Cs2KInBr3Cl [Pm]; PBEsol; formation energy -1.6 eV per atom
Hg4SeTe3 [P-4m2]; PBEsol; shear modulus (Hill average) 13.85 GPa; Young's modulus (Hill average) 37.61 GPa; elastic constant C11 68.13 GPa; elastic constant C12 26.13 GPa; elastic constant C13 38.73 GPa; elastic constant C33 53.39 GPa